First-principles data

With DFT (PBE), we obtain for the B19 TiAu (110) surface (7.3 Å slab) (remark: doubtful: it includes the strain energy of another functional's geometry) a surface energy of 1.5 J/m2.
Calculations on the alpha-LiGaO2 (11-20) surface (8.7 Å slab) with r2SCAN+D3(BJ) (remark: doubtful: it includes the strain energy of another functional's geometry) yield a surface energy of 2.3 J/m2.
With MEAM (force field), we obtain for the (001) surface of CoFe [Imma] (16.1 Å film) a surface energy of 2.5 J/m2.
Calculations on the (110) surface of CsCl-type CsI [Pm-3m] (19.1 Å film) with DFT (PBEsol) yield a surface energy of 0.1 J/m2.